SevenNet-0 (machine-learned potential) run on Ba2IrO3 [Immm] (remark: without LO-TO splitting) finished: highest optical phonon frequency at Γ = 455 cm^-1
DFT (PBEsol) run on LN-type ZnTiO3, Mo_Zn defect, site fraction 1/8 finished: calculated largest Eg near the Fermi energy = 1.895 eV, calculated HOMO-LUMO gap = 0.416 eV [measured: undoped ZnTiO3 (R-3): band gap 3.1 eV]
HISS run on Ag2SnSe2Te [Cmc2_1], (010) surface plane, 7.5 Å slab finished: calculated energy gap = 1.87 eV
hybrid DFT (HSE06) run on Ti2Nb4N3 [Cm], W substituting for Nb (site 3 of 3), 1 in 12 finished: energy of substitution = 1.06 eV
DFT (PBEsol) run on NbFeIrAl [F-43m] finished: unit-cell edge length a = 6.064 Å
vdW-DF3-opt1 run on D022 TiAl3 finished: DOS near EF (about ±0.4 eV) = 0.462 states/eV per atom
DFT (PBEsol) run on infinite-layer CaCuO2, neutral O_i defect, 32 atoms per supercell finished: DOS near EF (about ±0.4 eV) = 0.239 states/eV per atom
DFT (r2SCAN) run on In2Ga3AsSb4 [Cm], neutral Sb_Ga defect (site 2 of 3), 30 atoms per supercell (remark: doubtful) finished: net spin magnetisation per cell = 0.444 Bohr magnetons, largest local magnetic moment (spin contribution) = 0.051 Bohr magnetons
DFT (r2SCAN) run on La2Sc2Sb2P [I4/mmm], (100) surface plane, 7.2 Å slab finished: vacuum work function = 3.24 eV
EV93 run on CoCuSnBi [P3m1], neutral Bi_i defect, 36 atoms per supercell finished: DOS near EF (about ±0.4 eV) = 0.595 states/eV per atom
r²SCAN+rVV10 run on KLaFe2O6 [P4/mmm], neutral K_La defect, 40 atoms per supercell (remark: doubtful) finished: net spin magnetisation per cell = 30.2 Bohr magnetons
DFT (PBEsol) run on InP [P42/mnm], (100) surface, 7.2 Å film finished: γ_surf = 0.46 J/m² [measured: InP (F-43m): surface energy 0.86 J/m² (single crystal, (110) face, indentation bend fracture)]
DFT (PBEsol) run on YCoC [P4_2/mmc], O_C defect, site fraction 1/8 finished: DOS near EF (about ±0.4 eV) = 0.668 states/eV per atom, largest local magnetic moment (spin contribution) = 0.000 Bohr magnetons
revTPSS run on Y2AlCo3 [R-3m] (remark: doubtful: it includes the strain energy of another functional's geometry) finished: heat of formation = -0.24 eV atom⁻¹
DFT (PBEsol) run on CdHgO2 [R-3m] finished: heat of formation = -0.73 eV atom⁻¹
hybrid DFT (HSE06) run on HfFe4Ge6 [I-42m], (001) surface, 13.0 Å film finished: calculated Eg^dir = 0.720 eV
r²SCAN+D3(BJ)-ATM run on Mg2Sn5 [P4/mbm] (remark: doubtful) finished: DOS near EF (about ±0.4 eV) = 0.427 states/eV per atom
hybrid DFT (HSE06) run on ordered WSe1.5Te0.5, S_Se defect (site 1 of 3) in a sheet, S doping level: 5.56% (remark: doubtful: differences from other cells or methods may come from unequal k-meshes, smearings or other settings) finished: CBM depth below vacuum = 4.99 eV
DFT (r2SCAN) run on Ta8W [I4/mmm], (100) surface plane, 4.9 Å slab finished: DOS near EF (about ±0.2 eV) = 0.648 states/eV per atom
SOGGA11 run on L21 MnCo2Si finished: DOS near EF (about ±0.4 eV) = 0.467 states/eV per atom, near-EF spin polarization = 42.84 %, largest local magnetic moment (spin contribution) = 2.884 Bohr magnetons [measured: ordered moment 3.6 μB (L21, for Mn)]
r²SCAN+D3(BJ) run on SnPt2Se6 [P-31m], two-dimensional crystal, 1 ML finished: CBM depth below vacuum = 4.28 eV
r²SCANh run on Sr3HfGe2O9 [P-3m1], Se_O defect (next to 1 Ge and 1 Hf), site fraction 1/27 finished: calculated largest Eg near the Fermi energy = 3.529 eV, calculated HOMO-LUMO gap = 3.529 eV
DFT (PBEsol) run on WCrO4 [Cmmm], (010) surface plane, 10.0 Å slab (remark: not the ground state) finished: vacuum work function = 4.83 eV
DFT (PBEsol) run on KBr3 [R-3m], Se_Br defect (2-fold site), site fraction 1/24 finished: energy of substitution = 1.48 eV